Calculated properties

- CaIr₄Bi₁₂ (Im3̄, #204): r²SCAN+rVV10 imaginary part of the dielectric constant due to interband transitions at 0.5 eV 40, imaginary part of the dielectric constant due to interband transitions at 0.75 eV 21, imaginary part of the dielectric constant due to interband transitions at 1 eV 23, imaginary part of the dielectric constant due to interband transitions at 1.25 eV 30, imaginary part of the dielectric constant due to interband transitions at 1.5 eV 40, imaginary part of the dielectric constant due to interband transitions at 2 eV 31
- TaCrZn (R3̄m, #166): r2SCAN shortest Cr–Cr distance 2.33 Å, shortest Zn–Zn distance 2.44 Å, nearest-neighbour Cr–Zn distance 2.55 Å, nearest-neighbour Ta–Cr distance 2.81 Å
- BaVOF₅ (Pbcm, #57): r2SCAN single-crystal elastic constant C44 16.4 GPa, single-crystal elastic constant C55 2.7 GPa, single-crystal elastic constant C66 4.9 GPa
- SrCaPd₅As₂ (P4/mmm, #123): r2SCAN ε_1 at 633 nm -1.0, Im(ε) at 633 nm 12
- CaY₂CBi (P4/mmm, #123): r2SCAN ε_1 at 633 nm 4.7, Im(ε) at 633 nm 7.8
- Li5YS4 (Immm): r²SCAN + SOC spin-splitting energy ΔE (VB) 0.00 meV, linear-in-k valence-band spin-splitting parameter 0.00 eV Å, energy separation of the spin-split conduction bands 0.00 meV, spin-splitting parameter α of the conduction band 0.00 eV Å
- Ti₄CSb₂P (P3̄m1, #164): r2SCAN maximum ρλ over the transport axes 19.9 ×10⁻¹⁶ Ω m²
- NiCoTe4 (C2/m): r²SCAN+rVV10 single-crystal elastic constant C44 41.8 GPa, single-crystal elastic constant C55 29.3 GPa, single-crystal elastic constant C66 13.2 GPa, single-crystal elastic constant C15 -18.5 GPa, single-crystal elastic constant C25 -8.4 GPa, single-crystal elastic constant C35 -23.5 GPa
- SrPtSn₂ (Cmcm, #63): r2SCAN density of states at the Fermi energy 0.40 per eV per atom
- (NH₄)₂Ni(H₂P₂O₇)₂·2H₂O (P1̄, #2): r²SCAN+U+rVV10 density of states effective mass for electrons 11 m0, N_c at 300 K 9.5e+20 cm^-3, energy separation to the next conduction band of the same spin 0.12 eV, opposite-spin CB edge relative to the overall CB minimum 0.57 eV, hole effective mass 22 m0, hole DOS effective mass 9.6 m0
- Hf2ZrC2 (R-3m): r2SCAN free-carrier plasma frequency 3.55 eV, root mean square (RMS) electron velocity on the Fermi surface 3.83 ×10⁵ m/s, ρ_0λ product 16.5 ×10⁻¹⁶ Ω m², min. plasma freq. 3.04 eV, plasma frequency along the direction where it is highest 3.78 eV, best-axis ρλ 14.6 ×10⁻¹⁶ Ω m²
- Ba₂Sb₂As (Immm, #71): r²SCAN+rVV10 density of states at the Fermi energy including spin-orbit interaction 0.42 per eV per atom